{"formula": "gaseous Ni(CO)3(SMe2)⁺", "case": "doublet, cation of: tricarbonyl(dimethyl sulfide)nickel", "xc": "ωB97X-D3(BJ)", "largest ∠C–Ni–S [deg]": 131}